DFT results

PBEsol ΔSCF on r²SCAN geometries predicts that As on Si's site next to Sc on Si's site in 4H-SiC (P63mc) (4H polytype, charge 0, on the Si site with 4 C at 1.89 to 1.90 Å and the Si site with 4 C at 1.88 to 1.89 Å, atom: As with 4 C at 1.88 to 1.94 Å, part of the defect) (remark: such values missed their lab check) has an As 3d XPS chemical shift vs. As on the Si site (q = +1) of -0.45 eV. r²SCAN ΔSCF on HSE06 geometries predicts that an As atom (bonded to 1 H at 1.51 Å, 1 As at 2.44 Å, 1 Ga at 2.50 Å and 1 In at 2.71 Å; bonded to the added H; 1.4 Å into the In0.5Ga0.5As from the interface) at a regular As-As bond with added 2 H (charge +2; 1.1 Å into the In0.5Ga0.5As from the interface) in a stack of Al2O3-covered, arsenic-terminated In0.5Ga0.5As(001) (remark: atoms' shifts narrowly missed their lab check; one small model of the interface; the alloy is an ordered stand-in; atoms move off their sites) has an As 3d binding energy shift referenced to the average in the interior of defect-free In0.5Ga0.5As of 1.70 eV. r²SCAN ΔSCF gives S substituting for As next to Be substituting for Ga (S_As–Be_Ga) in GaAs (charge 0, atom: As with 1 Be at 2.30 Å and 3 Ga at 2.44 to 2.46 Å, 2.3 Å from the defect) (remark: such values missed their lab check; one k-point can split like atoms by about 0.3 eV) an As 3d BE shift vs. pristine crystal of -0.22 eV, an As 3d initial-state CLS vs. defect-free bulk of -0.27 eV and a final-state relaxation contribution to the As 3d BE shift from the perfect-lattice value of 0.05 eV. PBEsol ΔSCF on r²SCAN geometries gives Sn substituting for Al (Sn_Al) in AlAs (charge +1, atom: As with 3 Al at 2.47 Å and 1 Sn at 2.60 Å, 2.6 Å from the defect) (remark: such values missed their lab check; one k-point can split like atoms by about 0.3 eV) an As 3d BE shift vs. pristine crystal of 0.58 eV. r²SCAN ΔSCF predicts that an As monovacancy next to Te substituting for As (V_As–Te_As) in CuAu-I ordered InGaAs2 (In and Ga in alternate (001) planes (the real alloy is mostly random), charge 0, atom: As with 2 Ga at 2.43 to 2.47 Å and 2 In at 2.62 Å, 4.0 Å from the defect) (remark: such values missed their lab check; one k-point can split like atoms by about 0.3 eV) has an As 3d BE shift vs. pristine crystal of -0.29 eV, an As 3d initial-state CLS vs. defect-free bulk of -0.27 eV and a final-state relaxation contribution to the As 3d BE shift from the perfect-lattice value of -0.02 eV. PBEsol ΔSCF on r²SCAN geometries gives Cu on B's site in cubic BAs (F-43m) (charge -2, atom: As with 3 B at 2.05 Å and 1 Cu at 2.21 Å, 2.2 Å from the defect) (remark: such values missed their lab check; one k-point can split like atoms by about 0.3 eV) an As 3d BE shift vs. pristine crystal of -1.75 eV. r²SCAN ΔSCF predicts that Ge substituting for Ga next to As substituting for N (Ge_Ga–As_N) in GaN (charge +1, atom: As with 1 Ge at 2.24 Å and 3 Ga at 2.27 to 2.28 Å, part of the defect) (remark: such values missed their lab check) has an As 3d XPS chemical shift vs. As on the Ga site (q = +2) of -4.22 eV, an initial-state component of the As 3d XPS chemical shift, referenced to arsenic substituting for gallium in the +2 charge state of -4.29 eV and a final-state screening term in ΔEB(As 3d) relative to As_Ga(q = +2) of 0.07 eV.